PBE predicts that Li4ZnCd3P4 (P-43m, No. 215) has a longitudinal speed of sound in a polycrystal of 5.087 km/s, a transverse speed of sound in a polycrystal of 3.055 km/s and an elastic Debye temperature of 381.5 K.

PBE predicts that Zn3CdS2Se2 (Pm) has a longitudinal speed of sound in a polycrystal of 4.381 km/s, a transverse speed of sound in a polycrystal of 2.285 km/s and an elastic Debye temperature of 266.4 K.